Simulation summary

Calculations on ScZrZn2(110) [P4/mmm] (4.6 Å thin film) with r2SCAN meta-GGA yield a work function φ of 3.6 eV.

Calculations on TiPd4Al3(11-20) [R-3m] (6.5 Å thin film) with HSE12 yield a work function φ of 4.7 eV.